r2SCAN gives BaNiIr₂ (No. 166) a volume of 23 Å³ per atom.

r²SCAN+rVV10 predicts that Rb₂CdGaSb₂ (No. 72) has a field gradient Vzz (Ga) of 1.00 ×10²¹ V/m², a field gradient's asymmetry (Ga) of 0.14, a quadrupole coupling size (Ga) of 4.15 MHz, a highest NQR line (Ga) of 2.08 MHz, a field gradient Vzz (Sb) of -10.0 ×10²¹ V/m² and a field gradient's asymmetry (Sb) of 0.49.

r2SCAN predicts that InOF (No. 92) has a distance to the next valence band of 0.26 eV.

HSE06 gives Rb5CuP2 (P63/mmc) a calculated least direct gap of 1.03 eV and a calculated band gap with spin-orbit coupling of 0.81 eV.

r²SCAN+rVV10 gives C₃₀H₂₄Cl₂N₈O₂ (No. 2) an electron effective mass of 6.90 electron masses.

r2SCAN predicts that Sc3Zr2N4 (C2/m) has an elastic constant (C44) of 138 GPa, an elastic constant (C55) of 127 GPa, an elastic constant (C66) of 105 GPa, an elastic constant (C15) of 24.9 GPa, an elastic constant (C25) of 1.2 GPa and an elastic constant (C35) of 14.8 GPa.

r2SCAN gives Y₃Zn₂In₃ (No. 63) a field gradient Vzz (Zn) of 2.69 ×10²¹ V/m², a field gradient's asymmetry (Zn) of 0.11, a quadrupole coupling size (Zn) of 7.93 MHz and a highest NQR line (Zn) of 2.37 MHz.

r2SCAN gives BaSc₄S₆ (No. 63) a mean Bader charge (Ba) of 1.45 e, a mean Bader charge (Sc) of 1.76 e and a mean Bader charge (S) of -1.41 e.

HSE06 predicts that Li₅GeP₃ (No. 14) has a calculated least direct gap of 1.94 eV and a calculated band gap with spin-orbit coupling of 1.52 eV.

r2SCAN predicts that ε-Ag3Sn (Pmmn) has an absorption of a small sphere in water (400 to 700 nm) of 13 μm²/μm³ and an absorption of a small sphere in water (700 to 1350 nm) of 5.2 μm²/μm³.

r²SCAN shifted to the HSE06 gap gives KPd2(PO4)3 (R-3) a refractive index at long wavelengths of 2.29, an electronic permittivity of 5.26, a refractive index at 589 nm of 2.54, a birefringence at long wavelengths of 0.027, a birefringence at 589 nm of 0.029 and a Abbe number of 5.6.

r²SCAN+rVV10 gives C₈H₈BF₂LiN₂O₄ (No. 11) a mean Bader basin volume (F) of 14.9 Å³.